Crystal  Method  TS Si···Br distance (bond cleavage) [Å]  Transition-state imaginary-mode wavenumber with immobile slab atoms, sign dropped [cm^-1]  q_ads(TS), net Bader charge [e]  ΔZPE‡ (forward) [eV]
reaction SiBr* → Br* + Si* on Si-terminated ZrSi2(021) (axes c < a < b)  rev-vdW-DF2  2.69  42  -0.38  -0.02